First-principles data

BaSrCl4 (101) surface (space group #123), 4.1 Å film by r²SCAN → EA 1.58 eV